Compound	System	Functional	Shortest phosphorus-rhodium distance [Å]	net Bader charge of the P solute atom [e]	Expansion normal to the boundary relative to the clean boundary [Å]
fcc Rh Σ5 (210)[001] symmetric tilt grain boundary with P segregant	interstitial impurity, 1.24 impurity atoms per nm²	r²SCAN	2.23	0.11	0.10